Calculated properties

| Compound | Symmetry | System | Theory | Remark | γ_surf [J/m²] | measured |
|---|---|---|---|---|---|---|
| Nb2Ti5 | C2/c | (0 0 1) facet, 5.4 Å slab | HSE06 hybrid DFT | doubtful: it includes the strain energy of another functional's geometry | 2.25 | - |
| SrHOCl | P6_3mc | (11-20) facet, 4.1 Å slab | r2SCAN+D4 | doubtful: it includes the strain energy of another functional's geometry | 0.53 | - |
| Mo4Ta3 | R-3m | (10-11) facet, 11.4 Å slab | r2SCAN meta-GGA | - | 3.38 | - |
| Ga2Ni2Ca | I4/mmm | (1 0 0) facet, 8.1 Å slab | HSE06 hybrid DFT | doubtful: it includes the strain energy of another functional's geometry | 1.14 | - |
| BiAg2BaAs | P4/nmm | (1 0 0) facet, 4.7 Å slab | r2SCAN meta-GGA | - | 0.61 | - |
| fluorite-type Sn2Pt | - | (1 1 0) facet, 6.8 Å slab | DFT-LDA | doubtful: it includes the strain energy of another functional's geometry | 0.89 | - |
| Al6Cu2AgNi | P3m1 | (11-20) facet, 8.3 Å slab | DFT (PBEsol) | - | 1.21 | - |
| SiC | Amm2 | (010) surface, 6.3 Å film | r2SCAN+rVV10 | - | 2.87 | SiC (hexagonal, P63mc): mean surface energy 3 J/m² |
| MoCoAs2 | P6_3/mmc | (10-10) facet, 5.9 Å slab | DFT (PBEsol) | - | 1.81 | - |
| GaPtSr | P-6m2 | (11-20) facet, 8.6 Å slab | HSE06 hybrid DFT | doubtful: it includes the strain energy of another functional's geometry | 0.82 | - |
| Ni2HfSi2 | P4/nmm | (1 0 0) facet, 5.5 Å slab | r2SCAN meta-GGA | - | 2.22 | - |
| Sc2RuIr | Fm-3m | (110) surface, 6.7 Å film | TM | doubtful: it includes the strain energy of another functional's geometry | 2.47 | - |
| BaSnO3 (barium tin oxide) | R-3 | (11-20) facet, 11.4 Å slab | HSE12 | doubtful: it includes the strain energy of another functional's geometry | 0.66 | - |
| Bi3Sr4Ba2O2 | I4/mmm | (1 0 0) facet, 7.6 Å slab | HSE06 hybrid DFT | doubtful: it includes the strain energy of another functional's geometry | 0.61 | - |
| GaZnMg | C2/m | (1 1 0) facet, 11.1 Å slab | DFT (PBEsol) | - | 1.05 | - |
| ScIrGa | P-62m | (10-10) surface, 12.1 Å film | vdW-DF-C09 | doubtful: it includes the strain energy of another functional's geometry | 2.05 | - |
| InPtZr | F-43m | (1 1 0) facet, 6.7 Å slab | r2SCAN+SOC | doubtful: it includes the strain energy of another functional's geometry | 1.60 | - |
| SrSnO3 (strontium tin oxide) | Cmcm | (1 1 0) facet, 6.1 Å slab | r2SCAN+D3(BJ) | - | 1.41 | - |
| Co2La4Mg3 | P2/m | (1 1 0) facet, 13.2 Å slab | HSE06 hybrid DFT | doubtful: it includes the strain energy of another functional's geometry | 0.81 | - |
| In2CuAgS4 | I-42m | (1 0 0) facet, 14.1 Å slab | r2SCAN meta-GGA | - | 0.98 | - |
| CaBa8 | I4/mmm | (1 0 1) facet, 11.2 Å slab | r2SCAN meta-GGA | - | 0.39 | - |
| CoIr | R-3m | (0001) facet, 8.3 Å slab | DFT (PBEsol) | - | 2.21 | - |
| CaPbO3 (calcium metaplumbate) | Pnma | (1 0 0) facet, 8.9 Å slab | r2SCAN meta-GGA | - | 1.13 | - |
| V3Ag2S6Te | P-62m | (10-10) facet, 4.7 Å slab | r2SCAN meta-GGA | - | 0.98 | - |